First-principles data

Formula; Space group; System; Functional; Remark; Result; lab value
tetragonal Ag₂TaHf₅; P4̄m2; -1.2% uniaxial strain parallel to [001]; HSE06; -; "electronic DOS in a window of about ±0.2 eV centered on the Fermi energy 0.698 states/eV per atom; E_strained − E_unstrained 2.054 meV/atom; uniaxial stress (tension positive) -2.741 GPa"; -
orthorhombic MoMg₂O₅; Cmcm; -; PBEsol; -; "strong-absorption onset (α = 10 μm⁻¹) 2.818 eV; reflectance (589 nm) 19.07 %; real part of the complex refractive index at 589 nm 2.550; k (589 nm) 0.004; real part of the complex refractive index at 193 nm 1.601; k (193 nm) 0.429"; -
Mg2HfTiIr2Zn2; P-4m2; -; HSE06; -; calculated band gap 0.00 eV; -
FeGe2; I4/mcm; +4.5% shear strain between [110] and [001]; LDA; -; magnetic moment 0.32 μ_B/atom; -
WMoC; Pca21; -; r2SCAN; -; longest C bond length in the first coordination shell 2.132 Å; -
tetragonal Ni₃Pt; I4/mmm; -; r2SCAN; -; magnetic moment 0.69 μ_B/atom; Ni0.75Pt0.25 (alloy): saturation moment per atom 0.44 μB
tetragonal CuAg; P4/mmm; -1% uniaxial strain parallel to [100]; AM05; -; calculated band gap 0.00 eV; -
monoclinic Cd₃AsCl₃; Pm; -; PBEsol; -; lowest zone-centre optic mode frequency (negative when imaginary) 31.94 cm-1; -
triclinic InAlFe₃Si₃; P1̄; (001) biaxial strain, ε = +1%; HSE06; -; "calculated minimum direct band gap 1.113 eV; E_strained − E_unstrained 2.726 meV/atom; average in-plane stress (tensile positive) 3.589 GPa"; -
In6P4AsSb; P3m1; -; MS2; doubtful: it includes the strain energy of another functional's geometry; formation energy -0.18 eV per atom; -
monoclinic C₆H₂₀Cl₂N₂O₁₀; C2/c; -; PBE0-1/3; -; calculated minimum direct band gap 9.330 eV; -
rhombohedral Hg₄MgS₂Se₃; R3m; (0001) biaxial strain, ε = -1.5%; r2SCAN; -; "E_strained − E_unstrained 3.397 meV/atom; average in-plane stress (tensile positive) -1.284 GPa"; -